| Formula | Space group | Functional | Result |
|---|---|---|---|
| NbRhPt | Cmcm | r²SCAN | elastic constant C$_{44}$ 125 GPa; elastic constant C$_{55}$ 149 GPa; elastic constant C$_{66}$ 110 GPa |
| C$_{10}$H$_{9}$Cl$_{3}$IO$_{4}$S$_{4}$ | P$\bar{1}$, No. 2 | r2SCAN+rVV10 | number of 2p electrons per carbon atom in filled states 2.7; VBM-referenced center of mass of the occupied C 2p partial DOS -5.77 eV; number of 1s electrons per hydrogen atom in filled states 0.6; VBM-referenced center of mass of the occupied H 1s partial DOS -6.10 eV; number of 2p electrons per oxygen atom in filled states 4.7; VBM-referenced center of mass of the occupied O 2p partial DOS -4.38 eV |
| RhPt$_{3}$Sn$_{4}$ | P2/m, No. 10 | r²SCAN | CIELAB lightness L* 78; a* 2; b* (CIELAB color) 1; CIELAB chroma 2 |
| Sc5In2Ga2 | Cmce | r²SCAN | net magnetic moment μ 0.06 Bohr magnetons per atom |